First-principles data

Crystal & Symmetry & Case & Functional & Result \\
\hline
Ga16Hf6Rh7 & No. 225 & - & r2SCAN & imaginary part of the interband dielectric function at 3 eV 15; imaginary part of the interband dielectric function at 5 eV 12 \\
GaIn2Ir2 & No. 71 & 193Ir Mössbauer spectrum & r2SCAN & Ir isomer shift relative to Ir metal -0.19 mm/s \\
CrMnO6Tl & No. 5 & - & r2SCAN+U & Bader volume averaged over Tl sites 15.3 Å^3; Bader volume averaged over Mn sites 6.5 Å^3; Bader volume averaged over Cr sites 6.2 Å^3; Bader volume averaged over O sites 11.9 Å^3 \\
Ni5Cu6 & C2/m & - & r2SCAN & DOS(E_F) 0.82 per eV per atom \\
BaCr2S4 & No. 59 & - & r2SCAN & maximum sphere-projected spin moment 2.79 μB; average spin splitting in the highest 1 eV of occupied states 0.005 eV; average spin splitting in the lowest 1 eV of unoccupied states 0.006 eV; total energy of the lowest non-AM ordering minus that of the lowest AM ordering 0.2 meV per magnetic atom \\
BiGaPSr2 & No. 11 & - & r2SCAN+rVV10 & imaginary part of the interband dielectric function at 3 eV 10; imaginary part of the interband dielectric function at 5 eV 8.2 \\
NaTlTcF6 & P-31c & - & r2SCAN & density-of-states mass of conduction electrons 36 m₀; conduction-band effective DOS at 300 K 5.5e+21 cm^-3; E(next same-spin CB) − E(lowest CB) 0.01 eV; hole mass 25 m₀; effective hole mass for density of states calculations 19 m₀; valence band effective density of states N_v at 300 K 2e+21 cm^-3 \\
Ge3PdY & No. 10 & - & r2SCAN & unscreened intraband plasma energy 3.96 eV; smallest eigenvalue of the unscreened plasma frequency tensor 2.32 eV; lowest plasmon frequency 15.41 eV; opaque-surface solar absorptance α_sol 43 %; fraction of daylight transmitted by a 10-nm-thick film 23 %; spectral extent of optical hyperbolicity 0.00 eV \\
BaCaCu2Si2 & P-3m1 & - & r2SCAN & theoretical E_g 0.00 eV \\
C14Cl10 & No. 2 & - & r2SCAN+rVV10 & average Bader charge of C 0.12 e; average Bader charge of Cl -0.17 e \\
Cu2Ni5Ta & No. 139 & - & r2SCAN & bulk modulus 213 GPa \\
CrO6PbSb & No. 163 & - & HSE06 & theoretical E_g 1.22 eV \\